{"compound": "cubic N3 Ta1 Th1", "space_group": "Pm-3m", "method": "DFT-r2SCAN", "formation energy [eV/atom]": -1.49}
{"compound": "monoclinic Mn1 O3 Rb2", "space_group": "C2/c", "system": "double counting: following, kelvin: 600", "method": "PBEsol+DMFT at 600 K with no U on the anions", "magnetic ions' share of the states at the poorer edge of the gap by DMFT, taken as 0 if there is no gap or a wide band sets it [%]": 49}